{"formula": "amorphous Ga2O3", "case": "O atom (bonded to 3 Ga; 2.84 Å from the defect) at interstitial H (charge -1; as H on metal; nearest metals Ga at 1.6 Å, Ga at 1.8 Å, Ga at 3.3 Å, Ga at 3.3 Å and Ga at 3.4 Å)", "xc": "HSE06 on r²SCAN geometries", "remark": "such values missed their lab check; a learned potential made the glass; usually not the lowest form at this charge", "C_Q(¹⁷O) [MHz]": 5.45}
{"formula": "a-InGaO (In:Ga = 1:2)", "case": "O atom (bonded to 1 In and 2 Ga; 3.02 Å from the defect) at an O vacancy holding one H (charge -1; as H on metal; the missing O was bonded to 3 Ga; nearest metals Ga at 2.0 Å, Ga at 2.0 Å, Ga at 2.6 Å, In at 3.2 Å and Ga at 3.3 Å)", "xc": "r²SCAN", "remark": "such values missed their lab check; a learned potential made the glass; metals trap two of the electrons, and in HSE06 such forms are almost never as stable as charge +1", "C_Q(¹⁷O) [MHz]": 5.62, "quadrupole asymmetry parameter η": 0.46}
{"formula": "a-InGaO (In:Ga = 2:1)", "case": "O atom (bonded to 3 In and 1 Ga; 3.01 Å from the defect) at an O vacancy (charge +2; the missing O was bonded to 4 In; nearest metals In at 2.2 Å, In at 2.4 Å, In at 2.6 Å, In at 2.7 Å and In at 3.5 Å)", "xc": "HSE06 on r²SCAN geometries", "remark": "such values missed their lab check; a learned potential made the glass", "C_Q(¹⁷O) [MHz]": 2.67}
{"formula": "a-InGaZnO (In:Ga:Zn = 3:2:1)", "case": "O atom (bonded to 3 In and 1 Zn; 2.49 Å from the defect) at an O vacancy (charge 0; the missing O was bonded to 4 In; nearest metals In at 1.7 Å, In at 2.1 Å, In at 2.1 Å, In at 2.3 Å and Ga at 3.3 Å)", "xc": "HSE06 on r²SCAN geometries", "remark": "such values missed their lab check; a learned potential made the glass", "C_Q(¹⁷O) [MHz]": 4.32}
{"formula": "amorphous In-Ga-Zn oxide (In:Ga:Zn = 1:4:1)", "case": "O atom (bonded to 2 Ga and 1 Zn; 2.84 Å from the defect) at an O vacancy holding two H (charge +2; as one H on metal and a hydroxyl; the missing O was bonded to 1 In, 1 Ga and 1 Zn; nearest metals Ga at 2.1 Å, Zn at 2.2 Å, In at 2.7 Å, Ga at 2.8 Å and Zn at 3.1 Å)", "xc": "LAK on r²SCAN geometries", "remark": "such values missed their lab check; a learned potential made the glass", "C_Q(¹⁷O) [MHz]": 5.51}
{"formula": "amorphous In-Ga-Zn oxide (In:Ga:Zn = 1:1:4)", "case": "O atom (of a hydroxyl; neighbours Zn at 1.97 Å (which has 4 O), Zn at 2.08 Å (5 O), Zn at 2.21 Å (5 O); H at 0.976 Å; 0.98 Å from the defect) at interstitial H (charge +1; as a hydroxyl; nearest metals Zn at 2.4 Å, Zn at 2.5 Å, Zn at 2.5 Å, Zn at 2.7 Å and In at 3.2 Å)", "xc": "HSE06 on r²SCAN geometries", "remark": "such values missed their lab check; a learned potential made the glass", "C_Q(¹⁷O) [MHz]": -5.74, "quadrupole asymmetry parameter η": 0.55}
{"formula": "a-InGaO (In:Ga = 3:1)", "case": "O atom (bonded to 2 In and 1 Ga at 1.86 to 2.24 Å), defect-free, quenched sample 5", "xc": "r²SCAN", "remark": "such values missed their lab check; a learned potential made the glass; the sign means little, as η is near 1", "C_Q(¹⁷O) [MHz]": -4.30, "quadrupole asymmetry parameter η": 0.99}
{"formula": "a-GaZnO (Ga:Zn = 1:1)", "case": "O atom (bonded to 1 Ga and 2 Zn; 3.18 Å from the defect) at an O vacancy holding one H (charge -1; as H on metal; the missing O was bonded to 1 Ga and 2 Zn; nearest metals Ga at 1.7 Å, Zn at 2.0 Å, Zn at 2.3 Å, Zn at 2.8 Å and Ga at 3.6 Å)", "xc": "r²SCAN", "remark": "such values missed their lab check; a learned potential made the glass; it may ionize in a larger cell; metals trap two of the electrons", "C_Q(¹⁷O) [MHz]": 4.98, "quadrupole asymmetry parameter η": 0.83}
{"formula": "a-GaZnO (Ga:Zn = 1:2)", "case": "O atom (bonded to 4 Zn; 3.58 Å from the defect) at interstitial H (charge -1; as a hydroxyl; nearest metals Zn at 2.5 Å, Ga at 2.5 Å, Zn at 2.6 Å, Zn at 2.7 Å and Zn at 3.0 Å)", "xc": "r²SCAN", "remark": "such values missed their lab check; a learned potential made the glass; metals trap two of the electrons, and in HSE06 such forms are almost never as stable as charge +1; includes a lasting rearrangement of the glass", "C_Q(¹⁷O) [MHz]": -2.45, "quadrupole asymmetry parameter η": 0.14}
{"formula": "amorphous In-Ga-Zn oxide (In:Ga:Zn = 10:1:1)", "case": "O atom (bonded to 3 In and 1 Zn; 3.46 Å from the defect) at an O vacancy (charge 0; the missing O was bonded to 4 In; nearest metals In at 1.8 Å, In at 2.0 Å, In at 2.4 Å, In at 2.7 Å and In at 3.9 Å)", "xc": "LAK on r²SCAN geometries", "remark": "such values missed their lab check; a learned potential made the glass", "C_Q(¹⁷O) [MHz]": 4.51}
{"formula": "a-InGaZnO (In:Ga:Zn = 2:3:1)", "case": "O atom (bonded to 2 In and 1 Zn; 3.78 Å from the defect) at interstitial H (charge -1; as a hydroxyl; nearest metals Zn at 2.3 Å, Ga at 2.5 Å, In at 2.7 Å, In at 3.0 Å and Ga at 3.1 Å)", "xc": "HSE06 on r²SCAN geometries", "remark": "such values missed their lab check; a learned potential made the glass; it may ionize in a larger cell; metals trap two of the electrons, and in HSE06 such forms are almost never as stable as charge +1; includes a lasting rearrangement of the glass", "C_Q(¹⁷O) [MHz]": 4.67}
{"formula": "a-InZnO (In:Zn = 1:2)", "case": "O atom (bonded to 2 In and 2 Zn at 1.97 to 2.27 Å), defect-free, quenched sample 5", "xc": "HSE06 on r²SCAN geometries", "remark": "such values missed their lab check; a learned potential made the glass", "C_Q(¹⁷O) [MHz]": 3.41}